hexagonal caesium (P6_3/mmc), (0001) slab, 8.8 Å thin film / GGA-PBEsol (remark: doubtful: it includes the strain energy of another functional's geometry) / surface energy: 0.07 J/m^2
tetragonal ordered Sn0.125Ge0.125Si0.75 (P-42m), Ga on the Sn site (Ga_{Sn}), substitution level 1/4 / SevenNet-0 (machine-learned potential) / substitution energy: -0.28 eV
orthorhombic Fe5Ni3 intermetallic (C222), +2% in-plane biaxial strain, (001)-oriented (pseudocubic {110}) / DFT-LDA / density of electronic states g(E) within roughly 0.4 eV on either side of the Fermi level: 1.171 states/eV per atom / spin polarization near E_F: -33.21 % / highest spin moment of any atom: 2.554 μB
4H-copper (P6_3/mmc), (0001) slab, 14.7 Å thin film / GGA-PBE / density of electronic states g(E) within roughly 0.2 eV on either side of the Fermi level: 0.338 states/eV per atom